N diffusion along a Σ9 symmetric tilt grain boundary in bcc Mo with (114) boundary plane and [1-10] tilt axis | RPBE (remark: the same calculation in r2SCAN missed its lab check) | solute segregation energy from the preferred site in bulk molybdenum (negative for binding) -2.03 eV